Computed values

r²SCAN predicts that the 193Ir Mössbauer spectrum of Sr2IrGe [Amm2] has a quadrupole splitting (Ir) of -2.62 mm/s, a field gradient Vzz (Ir) of -16.7 ×10²¹ V/m² and a field gradient's asymmetry (Ir) of 0.31.
r²SCAN gives the 193Ir Mössbauer spectrum of LaIrAl3 [I4mm] a quadrupole splitting (Ir) of -0.12 mm/s, a field gradient Vzz (Ir) of -0.78 ×10²¹ V/m² and a field gradient's asymmetry (Ir) of 0.00.